Calculated properties

[PET-OMat-S (machine-learned potential)] Ta7NbPt4 intermetallic (No. 107): transverse acoustic velocity v_T in polycrystalline form = 1.983 km/s, elastic Debye temperature θ_D = 256.1 K
[DFT-PBEsol] Ca2Zn2S3Se (Pm): transverse acoustic velocity v_T in polycrystalline form = 2.098 km/s, elastic Debye temperature θ_D = 244.6 K
[PET-OMat-S (machine-learned potential)] Mn3FeCo2Ni2 intermetallic (No. 21): transverse acoustic velocity v_T in polycrystalline form = 3.460 km/s, elastic Debye temperature θ_D = 513.8 K
[DFT-PBEsol] cadmium aluminum indium oxide (CdAlInO4) (No. 74): transverse acoustic velocity v_T in polycrystalline form = 3.077 km/s, elastic Debye temperature θ_D = 447.9 K
[hybrid DFT (HSE06)] RhPtAl2 intermetallic (No. 123): transverse acoustic velocity v_T in polycrystalline form = 3.082 km/s, elastic Debye temperature θ_D = 427.9 K
[DFT-PBEsol] FeMn3Al4 intermetallic (No. 123) (remark: doubtful: it relaxed to a cell whose proportions differ from the given one's by over 8%): transverse acoustic velocity v_T in polycrystalline form = 3.809 km/s, elastic Debye temperature θ_D = 548.5 K
[PBE0] BaFeO6SrTa (No. 216) (remark: not the ground state): transverse acoustic velocity v_T in polycrystalline form = 3.697 km/s, elastic Debye temperature θ_D = 521.7 K
[hybrid DFT (HSE06)] aluminum indium phosphide (AlIn5P6) (No. 162): transverse acoustic velocity v_T in polycrystalline form = 2.119 km/s, elastic Debye temperature θ_D = 261.9 K